Calculated properties

ordered Si$_{0.5}$Ge$_{0.5}$ (R$\bar{3}$m), neutral vacancy on the Ge sublattice (V$_{\mathrm{Ge}}$), 52-atom simulation cell, Ge-rich chemical potentials | PBE (remark: doubtful) | formation energy: 3.20 eV
tetragonal thallium indium diselenide, substitutional Sn on the In site (Sn$_{\mathrm{In}}$), sublattice concentration 1/8 | r2SCAN | unit cell dimension a: 8.172 Å | lattice parameter c: 6.935 Å | average nearest-neighbor distance at the 4-coordinate dopant site: 2.717 Å | relative variation of the volume per atom: 0.265 %
BCT-zinc oxide | MS2 | computed E$_{gap}$: 0.72 eV; vs expt.: ZnO (P63mc): band gap 3.37 eV (300 K)
ordered GeTe$_{0.25}$S$_{0.75}$ (R3m) | HSE06 (remark: doubtful: it includes the strain energy of another functional's geometry) | mixing energy relative to GeTe and GeS in the R3m structure: -118.3 meV atom⁻¹
cubic BaMoO$_3$ | WC | density of states within about 0.4 eV of the Fermi energy: 0.368 states/eV per atom
stishovite (silica), substitutional P on the O site (P$_{\mathrm{O}}$), sublattice concentration 1/16 | PBEsol | ΔE$_{sub}$: 9.80 eV
zirconium, (11-20) film, ~8 Å thick, outermost Zr replaced by Sc | WC | workfunction: 2.19 eV
niobium (Im$\bar{3}$m), substitutional W atom (W$_{\mathrm{Nb}}$), sublattice concentration 1/32 | r2SCAN | unit cell dimension a: 3.298 Å | average nearest-neighbor distance at the 8-coordinate dopant site: 2.818 Å | relative variation of the volume per atom: -0.428 %
CdZn2S2Se (I-4m2), (100) surface, 5.9 Å film | HSE06@PBE | computed E$_{gap}$: 2.81 eV
lithium aluminate (P4$_1$2$_1$2), substitutional N on the O site (N$_{\mathrm{O}}$), doped with 6.25% nitrogen | PBE+D3 | net spin magnetization integrated over the cell: 1 μB | maximum atom-resolved spin moment: 0.916 μB
PdCd$_3$ (Pm$\bar{3}$m), (111)-oriented surface, 7.2 Å slab | PBEsol | ⟨d$_{NN}$⟩: 2.853 Å | film thickness t from the outermost nuclear positions: 5.097 Å | minimum interatomic distance: 2.763 Å
PtCuSn2 (P-3m1), (10-10) surface, 7.1 Å film | PBE | computed E$_{gap}$: 0.00 eV
Ru3Pt (Imm2) | PBEsol | formation enthalpy: 0.05 eV atom⁻¹
Ni$_3$Zn$_2$Ga (P4/mmm), (110)-oriented surface, 7.9 Å slab | PBE (remark: doubtful) | density of states within about 0.2 eV of the Fermi energy: 0.637 states/eV per atom
Bi$_2$InSbTe$_6$ (Pm), sheet, 2-layer stack | PBE+D3(BJ) (remark: doubtful) | E$_{vac}$ − E$_{VBM}$: 4.96 eV
Li2CuAlAs2 (R3m), (11-20) surface, 6.2 Å film | PBE (remark: doubtful) | density of states within about 0.2 eV of the Fermi energy: 0.104 states/eV per atom
tetragonal BaO2 (I4/mmm), (001) surface, 6.9 Å film | r2SCAN | computed E$_{gap}$: 2.95 eV
ordered Sn$_{0.5}$Si$_{0.5}$O$_2$ (Pc), substitutional N on the O site (N$_{\mathrm{O}}$) (site 3 of 4), doped with 6.25% nitrogen | r2SCAN (remark: doubtful) | maximum atom-resolved spin moment: 0.608 μB
ordered TaAs$_{0.5}$P$_{0.5}$, (010) film, t$_{film}$ ≈ 8 Å, surface ∥ parent {100}_tet, Bi replacing the outermost As | r²SCAN+SOC | computed E$_{gap}$: 0.00 eV
ordered W$_{0.5}$Mo$_{0.5}$N (P6$_3$/mmc), substitutional P on the N site (P$_{\mathrm{N}}$), sublattice concentration 1/16 | PBE (remark: doubtful: it includes the strain energy of another functional's geometry) | ΔE$_{sub}$: 2.14 eV
GeSb2SeTe3 (R3m), sheet, 2 layers | HSE06 (remark: doubtful) | EA: 5.21 eV
ordered Si$_{1.5}$Ge$_{1.5}$N$_4$ (R3), neutral vacancy on the N sublattice (V$_{\mathrm{N}}$) (next to 3 Ge), 28-atom supercell, referenced to the pure elements | PBE+D3 (remark: doubtful: it includes the strain energy of another functional's geometry) | formation energy: 2.13 eV
NaMnSb (P4/nmm), (100)-oriented surface, 10.8 Å slab | PBEsol (remark: not the ground state) | density of states within about 0.2 eV of the Fermi energy: 0.672 states/eV per atom | spin polarization near the Fermi level: -14.02 % | maximum atom-resolved spin moment: 3.533 μB
PdTeSe (P3m1), (11$\bar{2}$0)-oriented surface, 5.9 Å slab | rev-vdW-DF2 | computed E$_{gap}$: 0.00 eV
Rb$_3$Cr$_2$Cl$_9$ (P6$_3$/mmc), substitutional Se on the Cl site (Se$_{\mathrm{Cl}}$) (4-fold site), sublattice concentration 1/18 | LDA (remark: doubtful) | net spin magnetization integrated over the cell: 11 μB | maximum atom-resolved spin moment: 3.005 μB
MgZn$_2$S$_2$Se (P3m1), (11$\bar{2}$0)-oriented surface, 7.9 Å slab | PBE | E$_{vac}$ − E$_{VBM}$: 6.09 eV
ordered W$_{0.5}$Mo$_{0.5}$Te$_2$ (P$\bar{6}$m2), neutral Cu interstitial (Cu$_{\mathrm{i}}$), 24-atom supercell, referenced to the pure elements | optB88-vdW (remark: doubtful: it includes the strain energy of another functional's geometry) | formation energy: 1.99 eV
AlIn$_2$Se$_2$S, sheet | r2SCAN | ΔE$_{mix}$ vs. isostructural 2D In$_3$Se$_2$S and 2D Al$_3$Se$_2$S: -5.202 meV atom⁻¹
BaPbTiSnO$_6$ (F$\bar{4}$3m) | PBE+U (remark: doubtful) | hole effective mass m$_h$* harmonically averaged over directions: 1.657 m_0
InLiO (P4/mmm), (110)-oriented surface, 10.7 Å slab | PBEsol | density of states within about 0.2 eV of the Fermi energy: 0.177 states/eV per atom
ordered Zn$_{0.5}$Cd$_{0.5}$S (Cm) | PET-OMat-S (machine-learned potential) | volume per atom: 23.0 Å^3/atom
NiSi2 (Fm-3m), (111) surface, 6.3 Å film | AM05 | workfunction: 4.53 eV; vs expt.: NiSi2 (Fm-3m): work function 5.03 eV